Relaxed structures from a DFT study of B on Al's site at the As core of the 30° Shockley partial in AlAs (F-43m)

They can include metastable forms and reference structures, such as a clean host or a free molecule. Learned potentials proposed many of the starting structures, and made any amorphous part.

The defect in the dipole's cell (Al287As288B, charge -2), relaxed in r2SCAN:
576
Lattice="21.4726 -19.6914 0.9582 20.3661 19.6914 -0.876 0 0 16.0645" pbc="T T T"
As 12.513 9.397 -0.367
Al 28.774 10.273 -0.316
As 17.213 6.136 -0.201
As 24.19 6.138 -0.174
Al 19.537 6.951 -0.169
Al 26.501 6.962 -0.231
As 19.518 9.411 -0.183
As 26.472 9.419 -0.234
Al 14.846 10.218 -0.248
Al 21.84 10.232 -0.179
As 14.876 12.685 -0.223
Al 24.17 13.52 -0.175
Al 17.271 3.677 -0.132
Al 24.256 3.68 -0.118
As 21.85 12.691 -0.142
Al 17.21 13.506 -0.148
As 17.276 15.967 -0.057
As 24.21 15.974 -0.097
Al 22.06 0.401 0.027
Al 19.612 16.804 -0.032
Al 15.046 0.409 0.064
Al 26.905 -2.866 0.224
Al 12.913 -2.821 0.285
As 12.709 -0.342 0.292
As 29.343 -6.966 0.387
Al 10.71 -6.16 0.423
As 10.663 -3.73 0.391
As 31.69 -3.604 0.373
Al 31.67 -6.091 0.478
As 8.402 -6.979 0.59
Al 6.161 -2.871 0.717
Al 34.045 -2.823 0.83
As 6.345 -0.426 0.919
Al 4.062 0.408 0.963
As 41.263 -0.424 1.091
Al 38.972 0.412 1.143
As 34.209 -0.377 1.229
As 4.265 2.871 1.217
Al 6.636 3.643 1.297
As 6.669 6.12 1.389
Al 34.544 3.752 1.477
As 34.586 6.202 1.509
As 32.236 3.023 1.635
Al 9.018 6.9 1.562
Al 11.347 10.252 1.614
As 13.684 6.078 1.719
Al 29.955 7.026 1.655
As 29.937 9.472 1.671
As 11.463 2.531 1.756
Al 13.719 3.593 1.809
Al 27.723 3.689 1.828
As 20.71 6.137 1.845
As 27.665 6.151 1.77
Al 16.014 6.922 1.794
Al 23.027 6.957 1.834
As 16.015 9.392 1.77
As 23.003 9.416 1.825
Al 18.344 10.22 1.823
Al 25.319 10.245 1.783
As 25.323 12.702 1.818
As 9.701 -0.411 1.859
As 30.078 -0.432 1.919
As 18.456 2.863 1.894
As 25.421 2.86 1.894
Al 20.771 3.677 1.904
As 18.368 12.684 1.86
Al 20.696 13.513 1.875
Al 23.087 16.812 1.937
As 23.251 -0.422 2.036
B 11.62 0.361 2.042
Al 18.57 0.408 2.034
Al 25.556 0.402 2.003
As 20.756 15.973 1.963
As 16.263 -0.406 2.062
As 18.759 -16.815 2.212
Al 21.079 -15.989 2.179
Al 21.136 -6.148 2.247
As 21.075 -3.691 2.174
Al 16.399 -2.859 2.186
Al 23.392 -2.878 2.181
As 21.145 -13.526 2.252
Al 16.527 -12.681 2.306
Al 23.473 -12.712 2.266
As 16.529 -10.225 2.324
As 23.492 -10.249 2.287
Al 18.843 -9.416 2.283
Al 25.824 -9.443 2.333
As 18.82 -6.96 2.259
As 25.812 -6.979 2.299
Al 14.159 -6.132 2.327
As 14.1 -3.68 2.263
As 28.096 -3.697 2.272
Al 30.418 -2.835 2.308
Al 32.209 0.67 2.302
Al 11.882 -9.4 2.44
As 11.852 -6.946 2.444
Al 28.141 -6.158 2.37
Al 9.582 -2.775 2.404
As 30.502 -10.302 2.476
As 32.84 -6.955 2.518
Al 7.268 -6.143 2.617
Al 35.183 -6.164 2.732
As 7.302 -3.697 2.688
As 35.24 -3.701 2.819
Al 37.596 -2.888 2.916
Al 7.682 0.398 2.912
As 2.889 -0.415 2.967
Al 0.589 0.415 3.032
As 37.813 -0.432 3.127
Al 35.513 0.372 3.221
As 7.812 2.845 3.332
As 35.665 2.855 3.444
Al 33.428 7.016 3.529
Al 10.199 3.518 3.617
As 10.198 6.026 3.59
As 12.515 9.403 3.645
Al 31.142 3.832 3.674
As 31.101 6.266 3.659
Al 12.508 6.92 3.698
Al 28.781 10.268 3.697
As 14.954 2.856 3.845
As 28.887 2.862 3.824
As 17.212 6.132 3.816
As 24.193 6.139 3.839
Al 19.536 6.95 3.846
Al 26.504 6.969 3.782
As 19.518 9.41 3.832
As 26.475 9.425 3.78
Al 14.846 10.226 3.766
Al 21.84 10.233 3.836
As 14.871 12.695 3.793
Al 24.175 13.523 3.841
As 12.633 -0.323 3.919
As 21.947 2.858 3.92
Al 17.273 3.673 3.887
Al 24.254 3.68 3.894
As 21.854 12.693 3.873
Al 17.206 13.51 3.869
As 24.226 15.983 3.924
As 19.774 -0.417 4.035
As 26.687 -0.424 4.044
Al 15.009 0.402 4.022
Al 22.076 0.401 4.027
Al 28.99 0.382 3.963
As 17.266 15.972 3.965
Al 19.603 16.807 3.983
As 22.234 -16.812 4.178
Al 17.602 -15.993 4.233
Al 24.575 -15.997 4.187
As 17.589 -3.687 4.188
As 24.574 -3.701 4.211
Al 19.896 -2.872 4.166
Al 26.896 -2.873 4.247
Al 12.904 -2.793 4.223
As 17.669 -13.526 4.298
As 24.635 -13.531 4.274
Al 19.987 -12.706 4.266
Al 26.976 -12.728 4.341
As 20.002 -10.244 4.288
Al 15.368 -9.41 4.339
Al 22.324 -9.43 4.291
As 15.342 -6.958 4.316
As 22.306 -6.969 4.264
Al 24.632 -6.161 4.293
Al 17.65 -6.141 4.262
As 27 -10.256 4.355
As 13.06 -10.23 4.415
As 29.346 -6.961 4.403
As 31.703 -3.595 4.384
Al 29.338 -9.444 4.457
Al 10.693 -6.113 4.467
Al 31.674 -6.087 4.491
As 10.631 -3.646 4.468
As 8.401 -6.976 4.609
Al 6.185 -2.869 4.734
Al 34.081 -2.853 4.831
As 6.407 -0.411 4.899
Al 32.273 0.669 4.891
Al 4.093 0.412 4.976
As 41.235 -0.419 5.098
Al 38.934 0.413 5.168
As 4.265 2.875 5.238
As 34.41 -0.443 5.261
Al 6.62 3.676 5.321
As 6.666 6.141 5.406
Al 34.566 3.758 5.471
As 34.592 6.206 5.515
Al 9.02 6.899 5.565
Al 11.347 10.255 5.628
As 11.395 2.792 5.73
As 32.277 3.001 5.653
As 13.696 6.115 5.736
Al 29.949 7.027 5.685
As 29.937 9.469 5.693
Al 13.735 3.644 5.817
Al 27.713 3.69 5.817
As 27.659 6.151 5.782
Al 16.027 6.94 5.81
Al 23.026 6.95 5.848
As 16.02 9.405 5.784
As 22.995 9.407 5.84
Al 18.349 10.225 5.838
Al 25.31 10.225 5.801
As 25.299 12.677 5.84
As 18.465 2.862 5.908
As 25.412 2.859 5.906
Al 20.778 3.676 5.92
As 20.71 6.133 5.859
As 18.37 12.686 5.872
Al 20.696 13.513 5.889
Al 23.078 16.814 5.95
As 16.291 -0.415 6.008
As 30.27 -0.366 5.963
Al 18.592 0.406 6.016
Al 25.524 0.4 6.031
As 20.751 15.973 5.973
As 23.228 -0.426 6.056
Al 11.618 0.364 6.136
As 18.749 -16.813 6.228
Al 21.074 -15.989 6.194
As 14.113 -3.67 6.216
As 21.071 -3.692 6.189
Al 16.417 -2.866 6.184
Al 23.387 -2.88 6.198
As 21.143 -13.525 6.268
Al 16.532 -12.68 6.318
Al 23.472 -12.709 6.281
As 16.53 -10.225 6.339
As 23.494 -10.245 6.304
Al 18.844 -9.416 6.298
As 18.818 -6.959 6.274
As 25.82 -6.97 6.317
Al 14.171 -6.132 6.315
Al 21.133 -6.149 6.263
As 28.12 -3.675 6.286
Al 30.448 -2.798 6.321
Al 11.896 -9.443 6.433
Al 25.827 -9.437 6.353
As 11.883 -7.003 6.416
Al 28.152 -6.143 6.386
As 30.504 -10.302 6.486
As 32.837 -6.953 6.533
Al 7.243 -6.196 6.643
Al 9.543 -2.994 6.605
As 7.233 -3.757 6.735
Al 35.179 -6.162 6.756
As 35.225 -3.698 6.858
Al 37.578 -2.878 6.939
As 2.873 -0.412 6.956
Al 0.579 0.417 7.023
Al 7.359 0.411 7.04
As 37.761 -0.417 7.169
As 9.55 -0.605 7.26
Al 35.463 0.438 7.3
As 7.78 2.844 7.348
As 35.66 2.898 7.47
Al 33.429 6.998 7.543
As 10.177 6.072 7.625
Al 10.168 3.584 7.67
Al 31.118 3.762 7.666
As 31.111 6.212 7.665
Al 12.507 6.932 7.719
As 12.513 9.412 7.662
Al 28.772 10.249 7.718
As 28.851 2.882 7.831
As 17.219 6.141 7.831
Al 26.5 6.952 7.801
As 19.516 9.411 7.849
As 26.468 9.407 7.798
Al 14.849 10.225 7.782
As 14.875 12.691 7.807
Al 29.02 0.432 7.916
As 14.967 2.857 7.85
As 21.948 2.856 7.939
Al 17.282 3.683 7.897
Al 24.257 3.676 7.913
As 24.188 6.133 7.857
Al 19.542 6.953 7.862
Al 21.838 10.229 7.854
As 21.84 12.687 7.892
Al 17.208 13.508 7.882
Al 24.158 13.511 7.863
As 24.182 15.966 7.946
As 26.718 -0.416 8.034
Al 15.218 0.406 8.039
Al 22.063 0.398 8.049
As 17.269 15.969 7.971
Al 19.602 16.806 7.995
As 12.968 -0.456 8.066
As 19.758 -0.415 8.052
As 22.228 -16.811 8.192
Al 24.567 -15.992 8.209
As 17.587 -3.687 8.202
As 24.578 -3.695 8.227
Al 19.894 -2.87 8.182
Al 17.606 -15.982 8.255
As 17.668 -13.516 8.318
As 24.634 -13.528 8.289
Al 19.986 -12.7 8.283
As 20.001 -10.238 8.306
Al 22.324 -9.426 8.308
As 15.335 -6.954 8.325
As 22.306 -6.965 8.281
Al 24.633 -6.156 8.309
Al 17.647 -6.143 8.278
Al 13.006 -2.915 8.268
Al 26.903 -2.868 8.257
Al 26.976 -12.732 8.371
As 27 -10.26 8.376
As 13.057 -10.246 8.433
Al 15.362 -9.411 8.352
As 29.343 -6.964 8.419
As 31.69 -3.602 8.405
Al 29.337 -9.447 8.472
Al 10.748 -6.3 8.472
Al 31.671 -6.089 8.509
As 10.775 -3.895 8.473
As 8.403 -7.005 8.627
Al 6.123 -2.879 8.771
Al 34.047 -2.82 8.861
As 6.195 -0.422 9.009
Al 3.945 0.426 9.03
As 41.248 -0.421 9.098
Al 38.96 0.415 9.162
As 34.212 -0.375 9.258
As 4.24 2.879 9.264
Al 6.616 3.644 9.364
As 6.662 6.119 9.436
Al 34.544 3.754 9.509
As 34.583 6.204 9.543
Al 9.005 6.917 9.605
Al 11.347 10.258 9.648
As 11.447 2.805 9.723
As 32.235 3.023 9.667
As 13.709 6.133 9.748
Al 29.953 7.01 9.688
As 29.94 9.451 9.704
As 9.621 -0.63 9.839
Al 13.764 3.669 9.827
As 27.661 6.142 9.803
Al 16.037 6.951 9.826
As 16.022 9.413 9.802
Al 25.313 10.228 9.816
As 18.464 2.865 9.924
As 25.417 2.856 9.928
Al 20.777 3.679 9.935
Al 27.721 3.682 9.861
As 20.712 6.136 9.876
Al 23.028 6.952 9.866
As 22.997 9.409 9.857
Al 18.35 10.228 9.856
As 18.363 12.689 9.892
As 25.308 12.681 9.851
Al 20.687 13.511 9.909
As 30.078 -0.432 9.953
Al 25.548 0.399 10.037
As 20.729 15.969 9.995
Al 23.05 16.807 9.975
As 16.334 -0.416 10.086
As 23.238 -0.422 10.072
Al 11.817 0.379 10.066
Al 18.619 0.409 10.064
As 18.752 -16.812 10.243
Al 21.072 -15.985 10.211
As 21.068 -3.687 10.208
Al 16.441 -2.871 10.215
Al 23.386 -2.877 10.214
As 21.142 -13.522 10.284
Al 16.523 -12.676 10.339
Al 23.471 -12.709 10.299
As 23.491 -10.246 10.32
Al 18.839 -9.412 10.316
As 18.812 -6.955 10.294
As 25.811 -6.978 10.335
Al 21.13 -6.145 10.281
As 14.152 -3.708 10.29
As 28.096 -3.699 10.306
Al 30.418 -2.836 10.342
Al 32.211 0.669 10.335
As 16.522 -10.217 10.359
Al 25.824 -9.442 10.373
Al 14.186 -6.161 10.353
Al 28.142 -6.161 10.405
Al 9.597 -3.031 10.439
As 30.498 -10.29 10.511
Al 11.905 -9.475 10.471
As 11.904 -7.046 10.475
As 32.839 -6.951 10.55
Al 7.253 -6.184 10.655
As 7.266 -3.74 10.729
Al 35.183 -6.161 10.764
As 35.238 -3.699 10.851
Al 37.593 -2.885 10.948
As 2.785 -0.421 11.005
Al 7.572 0.317 10.996
Al 0.516 0.422 11.063
As 37.815 -0.429 11.156
Al 35.514 0.373 11.253
As 7.839 2.778 11.355
As 35.661 2.858 11.478
As 10.188 6.058 11.637
Al 33.432 7.007 11.574
Al 10.202 3.563 11.684
Al 31.142 3.829 11.709
As 31.102 6.262 11.695
Al 12.511 6.931 11.736
As 12.514 9.412 11.679
Al 28.78 10.252 11.729
As 17.218 6.139 11.847
Al 26.501 6.961 11.815
As 26.472 9.415 11.813
Al 14.847 10.231 11.8
As 14.869 12.699 11.827
As 14.961 2.86 11.868
As 28.886 2.86 11.858
Al 17.278 3.68 11.914
Al 24.252 3.677 11.928
As 24.191 6.135 11.873
Al 19.541 6.952 11.879
As 19.518 9.41 11.865
Al 21.839 10.23 11.87
As 21.845 12.687 11.905
Al 17.203 13.512 11.904
Al 24.163 13.514 11.874
As 24.2 15.968 11.948
Al 28.988 0.381 11.997
As 21.944 2.857 11.955
As 17.258 15.972 12
Al 19.592 16.807 12.022
As 19.763 -0.412 12.098
As 26.683 -0.425 12.077
Al 15.15 0.405 12.073
Al 22.069 0.401 12.072
As 22.216 -16.808 12.213
Al 24.557 -15.987 12.234
As 17.59 -3.681 12.242
As 24.57 -3.699 12.245
Al 19.896 -2.868 12.209
As 12.877 -0.429 12.161
Al 17.597 -15.989 12.266
As 17.665 -13.522 12.332
As 24.629 -13.524 12.31
Al 19.983 -12.703 12.3
As 19.998 -10.24 12.322
Al 22.321 -9.428 12.324
As 22.302 -6.967 12.298
Al 24.629 -6.158 12.327
Al 17.649 -6.137 12.306
Al 12.976 -2.885 12.287
Al 26.893 -2.874 12.28
Al 26.976 -12.738 12.394
As 27.001 -10.264 12.395
Al 15.366 -9.402 12.383
As 29.347 -6.965 12.44
As 15.338 -6.945 12.374
As 31.703 -3.596 12.418
As 13.065 -10.243 12.473
Al 29.338 -9.449 12.502
Al 10.732 -6.218 12.474
Al 31.674 -6.089 12.527
As 10.721 -3.791 12.455
As 8.409 -6.997 12.638
Al 6.145 -2.866 12.773
Al 34.082 -2.854 12.866
As 6.238 -0.414 12.946
Al 32.277 0.668 12.924
Al 3.979 0.418 13.001
As 41.215 -0.42 13.15
Al 38.92 0.412 13.21
As 34.415 -0.444 13.295
As 4.258 2.872 13.268
Al 6.647 3.607 13.365
As 6.673 6.092 13.443
Al 34.566 3.758 13.511
As 34.592 6.207 13.562
Al 9.02 6.877 13.632
As 9.456 -0.56 13.704
As 32.277 3 13.688
Al 29.95 7.03 13.72
As 29.937 9.471 13.73
Al 11.345 10.248 13.667
As 11.441 2.79 13.751
Al 13.747 3.658 13.849
As 13.706 6.127 13.766
As 27.66 6.152 13.817
Al 16.032 6.947 13.841
As 16.023 9.411 13.817
Al 25.313 10.232 13.832
As 18.458 2.863 13.943
As 25.412 2.86 13.94
Al 27.713 3.691 13.851
As 20.71 6.134 13.894
Al 23.026 6.952 13.882
As 22.998 9.409 13.873
Al 18.351 10.227 13.871
As 18.37 12.688 13.906
As 25.309 12.684 13.865
Al 20.696 13.513 13.923
As 30.271 -0.366 13.995
Al 20.773 3.675 13.954
As 20.75 15.972 14.006
Al 23.077 16.811 13.982
As 16.264 -0.404 14.132
As 23.225 -0.425 14.097
Al 18.574 0.408 14.093
Al 25.522 0.401 14.066
Al 21.065 -15.987 14.231
As 21.069 -3.69 14.23
Al 16.409 -2.857 14.24
Al 23.385 -2.879 14.234
Al 11.62 0.344 14.166
As 18.741 -16.813 14.262
As 21.139 -13.523 14.301
Al 23.468 -12.707 14.318
As 23.492 -10.243 14.336
Al 18.842 -9.413 14.335
As 18.815 -6.957 14.315
As 25.82 -6.969 14.349
Al 21.131 -6.147 14.3
As 28.12 -3.675 14.318
As 14.105 -3.65 14.337
Al 16.531 -12.677 14.355
As 16.528 -10.221 14.38
Al 25.825 -9.436 14.387
Al 14.163 -6.115 14.385
Al 28.151 -6.143 14.419
Al 9.548 -2.863 14.433
Al 30.448 -2.799 14.354
As 30.503 -10.318 14.533
Al 11.895 -9.433 14.488
As 11.879 -6.992 14.485
As 32.836 -6.958 14.569
Al 7.253 -6.172 14.664
As 7.264 -3.737 14.736
Al 35.177 -6.164 14.792
As 35.225 -3.7 14.894
Al 37.578 -2.88 14.977
As 2.858 -0.418 15.017
Al 7.595 0.314 14.984
Al 0.572 0.416 15.076
As 37.762 -0.42 15.216
Al 35.464 0.434 15.339
As 7.83 2.776 15.385
As 35.661 2.894 15.506
Al 33.426 7.013 15.587
Al 10.212 3.475 15.738
Al 31.12 3.766 15.7
As 10.196 6 15.678
As 31.111 6.217 15.701
Al 12.503 6.911 15.757
Al 29.023 0.434 15.947
As 14.954 2.86 15.886
As 28.853 2.885 15.864
As 21.946 2.858 15.973
As 19.753 -0.414 16.109
As 26.722 -0.415 16.065
As 22.229 -16.811 16.223
Al 24.572 -15.995 16.238
Al 19.888 -2.87 16.225
Al 17.606 -15.984 16.29
As 24.634 -13.53 16.322
Al 19.987 -12.702 16.318
As 20.004 -10.24 16.338
Al 22.325 -9.427 16.34
As 22.309 -6.966 16.313
Al 24.634 -6.155 16.34
Al 17.642 -6.138 16.321
As 17.579 -3.682 16.253
As 24.581 -3.695 16.258
As 17.67 -13.52 16.351
Al 26.979 -12.742 16.393
As 27 -10.267 16.403
Al 15.36 -9.405 16.394
As 15.33 -6.948 16.38
As 13.05 -10.225 16.489
Al 29.336 -9.449 16.508
